Na2Se2 (P-62m): theory against experiment

### Formation energy
| source | value | notes |
|---|---|---|
| measured | -194.2 kJ/mol for NaSe, or -1.006 eV/atom | formation enthalpy |
| measured | -46.4 kcal/mol for NaSe, or -1.01 eV/atom | formation enthalpy, 298 K |
| hybrid DFT (HSE06) | -0.916 eV/atom | calculated |
| DFT (PBEsol) | -0.797 eV/atom | calculated |
| PET-MAD-S 1.6 (machine-learned potential) | -0.982 eV/atom | calculated |
| DFT (r2SCAN) | -0.979 eV/atom | calculated |
| r2SCAN+rVV10 | -0.968 eV/atom | calculated |